Compound, Symmetry, System, Theory, Result
monoclinic ZnCu2SiTe3S, Pc, -, DFT-r2SCAN, density 5.454 g/cm³; mean distance to the nearest neighbour 2.373 Å; lattice constant a 6.763 Å; lattice constant b 7.072 Å; lattice constant c 10.49 Å; β of the conventional cell 129.6 °
hexagonal zirconium copper silicide ZrCuSi, P6_3/mmc, -, DFT-r2SCAN, density 6.412 g/cm³; mean distance to the nearest neighbour 2.487 Å; lattice constant a 3.971 Å; lattice constant c 6.937 Å; mean distance from the Zr site to its 12 nearest neighbours 2.875 Å
tetragonal IrSe2 (iridium diselenide), P4_2/mnm, -, DFT-r2SCAN, density 9.342 g/cm³; mean distance to the nearest neighbour 2.460 Å; lattice constant a 5.653 Å; lattice constant c 3.895 Å; mean distance from the Se site to its 3 nearest neighbours 2.474 Å
trigonal lead zinc telluride PbZn5Te6, P3m1, -, DFT-r2SCAN, density 5.793 g/cm³; mean distance to the nearest neighbour 2.685 Å; lattice constant a 4.351 Å; lattice constant c 22.72 Å; mean distance from the Te site to its first shell of neighbours 2.658 Å
orthorhombic cesium sodium hafnium sulfide Cs2Na2HfS4, C222, -, DFT-HSE06, density 3.272 g/cm³; mean distance to the nearest neighbour 2.764 Å; lattice constant a 6.670 Å; lattice constant b 14.16 Å; lattice constant c 6.647 Å; mean distance from the S site to its 3 nearest neighbours 2.642 Å
orthorhombic Ge3Se, Cmcm, -, DFT-r2SCAN, density 5.980 g/cm³; mean distance to the nearest neighbour 2.659 Å; lattice constant a 3.417 Å; lattice constant b 9.960 Å; lattice constant c 9.689 Å; mean distance from the Ge site to its first shell of neighbours 3.080 Å
tetragonal Pb2TeS, P4/mmm, -, DFT-r2SCAN, density 7.658 g/cm³; mean distance to the nearest neighbour 3.145 Å; lattice constant a 4.447 Å; lattice constant c 6.293 Å; mean distance from the Pb site to its 6 nearest neighbours 3.145 Å
orthorhombic Zn2AlNS2, Cmc2_1, -, DFT-PBEsol, density 4.091 g/cm³; mean distance to the nearest neighbour 2.052 Å; lattice constant a 10.83 Å; lattice constant b 6.177 Å; lattice constant c 5.723 Å; mean distance from the S site to its 4 nearest neighbours 2.339 Å
rhombohedral AlGa intermetallic, R-3m, -, DFT-r2SCAN, density 4.851 g/cm³; mean distance to the nearest neighbour 2.860 Å; lattice constant a 2.860 Å; lattice constant c 14.02 Å; shortest distance from Ga to another atom 2.860 Å
tetragonal strontium manganese indium phosphide SrMnInP, P4/nmm, -, DFT-r2SCAN, density 4.777 g/cm³; mean distance to the nearest neighbour 2.788 Å; lattice constant a 4.124 Å; lattice constant c 11.79 Å; mean distance from the In site to its 4 nearest neighbours 2.916 Å
monoclinic gold silver silicide Au8AgSi2, C2/m, -, DFT-PBEsol, density 15.66 g/cm³; mean distance to the nearest neighbour 2.507 Å; lattice constant a 14.63 Å; lattice constant b 4.203 Å; lattice constant c 6.622 Å; β of the conventional cell 115.0 °
hexagonal strontium nickel selenide SrNiSe3, P6_3mc, -, DFT-r2SCAN, density 5.478 g/cm³; mean distance to the nearest neighbour 2.589 Å; lattice constant a 6.569 Å; mean distance from the Se site to its 2 nearest neighbours 2.422 Å
monoclinic molybdenum platinum telluride MoPt3Te8, C2/m, -, r²SCAN+rVV10, density 9.202 g/cm³; mean distance to the nearest neighbour 2.700 Å; lattice constant a 23.23 Å; lattice constant b 3.931 Å; lattice constant c 7.024 Å; β of the conventional cell 106.7 °
monoclinic hafnium platinum telluride HfPtTe4, P2/m, -, r²SCAN+D3(BJ), density 8.471 g/cm³; mean distance to the nearest neighbour 2.755 Å; lattice constant a 6.427 Å; lattice constant b 4.004 Å; lattice constant c 6.735 Å; β of the conventional cell 91.37 °
ScNiTiSi2, C2/m, -, DFT-r2SCAN, density 4.623 g/cm³; mean distance to the nearest neighbour 2.422 Å; lattice constant a 9.385 Å; lattice constant b 3.919 Å; lattice constant c 9.232 Å; β of the conventional cell 118.5 °
rhombohedral BaCdZn2 intermetallic, R3m, -, DFT-r2SCAN, density 5.873 g/cm³; mean distance to the nearest neighbour 2.888 Å; lattice constant a 4.524 Å; lattice constant c 18.21 Å; mean distance from the Cd site to its 6 nearest neighbours 2.797 Å
cubic Zr6SnPb intermetallic, Pm-3, -, DFT-r2SCAN, density 8.003 g/cm³; mean distance to the nearest neighbour 2.901 Å; lattice constant a 5.659 Å; mean distance from the Zr site to its 14 nearest neighbours 3.288 Å
VZrS4, I-4, -, DFT-r2SCAN, density 2.774 g/cm³; mean distance to the nearest neighbour 2.247 Å; lattice constant a 5.605 Å; lattice constant c 10.30 Å; mean distance from the Zr site to its 4 nearest neighbours 2.429 Å
rhombohedral nickel manganese titanium oxide NiMn2TiO6, R3, -, DFT-PBEsol, density 5.315 g/cm³; mean distance to the nearest neighbour 1.911 Å; lattice constant a 4.957 Å; lattice constant c 13.76 Å; mean distance from the Mn site to its 6 nearest neighbours 1.990 Å
orthorhombic FeCu3 intermetallic, Cmcm, -, DFT-PBEsol, density 8.921 g/cm³; mean distance to the nearest neighbour 2.504 Å; lattice constant a 5.036 Å; lattice constant b 8.852 Å; lattice constant c 4.117 Å; mean distance from the Cu site to its 12 nearest neighbours 2.532 Å
tetragonal tantalum cobalt germanide TaCoGe, P4_222, -, DFT-r2SCAN, density 10.86 g/cm³; mean distance to the nearest neighbour 2.483 Å; lattice constant a 5.749 Å; lattice constant c 5.783 Å
ZrHfCu, I4mm, -, DFT-r2SCAN, density 9.767 g/cm³; mean distance to the nearest neighbour 2.822 Å; lattice constant a 3.180 Å; lattice constant c 11.21 Å; shortest distance from Cu to another atom 2.780 Å
orthorhombic magnesium beryllium zinc selenide MgBeZn2Se4, Ama2, -, DFT-HSE06, density 4.493 g/cm³; mean distance to the nearest neighbour 2.341 Å; lattice constant a 7.927 Å; lattice constant b 7.933 Å; lattice constant c 11.28 Å
cubic zirconium gold fluoride ZrAuF6, Fm-3m, -, DFT-r2SCAN, density 4.319 g/cm³
trigonal HgMnSeTe, P3m1, -, DFT-r2SCAN, density 6.238 g/cm³; mean distance to the nearest neighbour 2.689 Å; lattice constant a 4.435 Å; lattice constant c 14.45 Å; mean distance from the Mn site to its 4 nearest neighbours 2.702 Å
monoclinic magnesium zinc oxide Mg2ZnO3, P2_1/m, -, r²SCAN+rVV10, density 4.070 g/cm³; mean distance to the nearest neighbour 1.996 Å; lattice constant a 6.006 Å; lattice constant b 4.230 Å; lattice constant c 6.008 Å; β of the conventional cell 120.0 °
AgNaMnTe2, F222, -, DFT-PBEsol, density 5.602 g/cm³; mean distance to the nearest neighbour 2.912 Å; lattice constant a 5.985 Å; lattice constant b 5.989 Å; lattice constant c 14.59 Å; mean distance from the Na site to its 8 nearest neighbours 3.536 Å
rhombohedral Mg6S5Te, R3, -, DFT-r2SCAN, density 2.487 g/cm³; mean distance to the nearest neighbour 2.476 Å; lattice constant a 7.118 Å; lattice constant c 19.80 Å; mean distance from the Mg site to its 4 nearest neighbours 2.509 Å
MnFe2Cd, P4/mmm, -, DFT-PBEsol, density 8.453 g/cm³; mean distance to the nearest neighbour 2.626 Å; lattice constant a 3.714 Å; lattice constant c 3.974 Å; mean distance from the Cd site to its 12 nearest neighbours 2.688 Å
monoclinic SiH4 (silane), C2/c, under 4 GPa pressure, HSE06+D3, density 1.169 g/cm³; mean distance to the nearest neighbour 1.473 Å; shortest distance from H to its first shell of neighbours 1.473 Å; longest distance from H to its first shell of neighbours 1.475 Å
tetragonal Pd2CoIn intermetallic, P4/mmm, -, DFT-r2SCAN, density 10.38 g/cm³; mean distance to the nearest neighbour 2.761 Å; lattice constant a 4.069 Å; lattice constant c 3.734 Å; mean distance from the Co site to its 12 nearest neighbours 2.800 Å
hexagonal Sc3As2Bi, P6_3/mmc, -, DFT-r2SCAN, density 6.038 g/cm³; mean distance to the nearest neighbour 2.778 Å; lattice constant a 3.957 Å; lattice constant c 20.02 Å; mean distance from the As site to its 6 nearest neighbours 2.747 Å